Calculated properties

MoTe2 (P-6m2), free-standing 2D crystal, layer number N = 1 by GLLB-SC => hole effective mass (harmonic mean over directions) 0.646 mₑ
Lu2SbPO8 (P-42m) by PBEsol (remark: doubtful) => hole effective mass (harmonic mean over directions) 2.848 mₑ
Cs2KMoCl6 (Fm-3m) by HSE06 => hole effective mass (harmonic mean over directions) 3.598 mₑ, maximum atom-resolved spin moment 2.534 μB
ordered ZnTe0.25Se0.75 (I4mm) by TASK => hole effective mass (harmonic mean over directions) 0.451 mₑ
B5P2AsBi2 (P1) by rSCAN => hole effective mass (harmonic mean over directions) 0.328 mₑ
ZnCN2 (R-3m) by PBEsol (remark: doubtful) => hole effective mass (harmonic mean over directions) 0.867 mₑ
ordered Li3PTe3.5Se0.5 (Pm) by PBEsol (remark: doubtful) => hole effective mass (harmonic mean over directions) 1.264 mₑ
CaInO2Cl (C2/m) by LDA (remark: doubtful) => hole effective mass (harmonic mean over directions) 3.683 mₑ
ordered MgS0.2Te0.8 (I-4m2) by mBEEF => hole effective mass (harmonic mean over directions) 0.588 mₑ
AgAl3As2Te2 (P-4m2) by HISS => hole effective mass (harmonic mean over directions) 0.652 mₑ
ordered W0.5Mo0.5S0.5Se1.5 (P21/m), free-standing 2D crystal, 4L by r2SCAN+D3(BJ)-ATM => hole effective mass (harmonic mean over directions) 0.889 mₑ
Li2HgSnS3Te (Cm) by r2SCAN => hole effective mass (harmonic mean over directions) 0.918 mₑ
Mg2Hg2Zn3CdS8 (Pm) by r2SCAN => hole effective mass (harmonic mean over directions) 0.528 mₑ, mixing energy relative to MgHgZn2S4 and MgHgCd2S4 in the R3m structure 2.766 meV atom⁻¹
CsO4I (I41/amd) by r2SCAN => hole effective mass (harmonic mean over directions) 4.313 mₑ
BaSr3Sb2O (I4mm) by TASK => hole effective mass (harmonic mean over directions) 0.375 mₑ
ordered Sn0.375Ge0.625Se (Cm) by TASK => hole effective mass (harmonic mean over directions) 0.474 mₑ
ordered Cd0.8Zn0.2S0.8Te0.2 (I-4m2) by r2SCAN+SOC => hole effective mass (harmonic mean over directions) 0.335 mₑ
GeScGaTe4 (I-4) by optB88-vdW (remark: doubtful: the gap is so narrow that the bands may be inverted) => hole effective mass (harmonic mean over directions) 0.617 mₑ
ordered Sn0.25Ge0.75SeS (P1) by rev-vdW-DF2 => hole effective mass (harmonic mean over directions) 0.469 mₑ, mixing energy relative to GeSeS and SnSeS in the Pc structure 1.116 meV atom⁻¹
PtSeO3 (P21/m) by mBJ => hole effective mass (harmonic mean over directions) 2.534 mₑ
Cs2Ga2As2O (C2/m) by PBEsol (remark: doubtful) => hole effective mass (harmonic mean over directions) 0.448 mₑ
K2NaGaH6 (Fm-3m) by SG4 => hole effective mass (harmonic mean over directions) 0.723 mₑ, polycrystalline shear modulus in the Voigt-Reuss-Hill approximation 21.95 GPa, modulus of elasticity (Hill average) 52.22 GPa, elastic constant C11 54.61 GPa, elastic constant C12 14.74 GPa, elastic constant C44 23.41 GPa
ordered CsAl0.25Ga0.75H2 (Cm) by PBEsol => hole effective mass (harmonic mean over directions) 0.252 mₑ, mixing energy relative to CsAlH2 and CsGaH2 in the Cmcm structure -2.866 meV atom⁻¹
Cs2PoAt6 (Fm-3m) by optB88-vdW (remark: doubtful) => hole effective mass (harmonic mean over directions) 0.763 mₑ